Computed values

orthorhombic MnGdO3 by r²SCAN+U → ΔHf -2.98 eV/atom
LiAuBr4 (lithium gold bromide) [C2/c, #15] by HSE06+D3 → cell volume per atom 25.8 Å^3/atom
NaBeP (sodium beryllium phosphide) [P6_3/mmc, #194] by HSE06 → theoretical VBM–CBM gap 2.18 eV
Ca3Ni5Si (calcium nickel silicide) [P-3m1, #164] by r2SCAN → ΔHf -0.27 eV/atom
CuFeVS4 (copper iron vanadium sulfide) [P-42c, #112] by r2SCAN → net spin moment 0.00 μB per atom
WTeBr4 [I4, #79] by r²SCAN+rVV10 → density 5.32 g cm⁻³, cohesive energy per atom 3.19 eV/atom
CsAu2TaS4 (cesium gold tantalum sulfide) [P2, #3] by r2SCAN → ΔHf -0.82 eV/atom
Zr6SnBAs [P-6] by r2SCAN → ΔHf -0.71 eV/atom
CaLu2HfO6 (calcium lutetium hafnium oxide) [Pmn2_1, #31], ISPIN = 1 by r2SCAN → theoretical direct band gap 3.12 eV
TlMn2ScSe4 (thallium manganese scandium selenide) [P-3m1, #164], element: Mn by r²SCAN+U+V (U and V by linear response) → largest atomic magnetic moment from r²SCAN+U+V 4.46 μB
cotunnite-type ZrO2 by r2SCAN → net spin moment 0.00 μB per atom
Co2Ge3Se4S4 [I-4, #82] by r2SCAN → net spin moment 0.00 μB per atom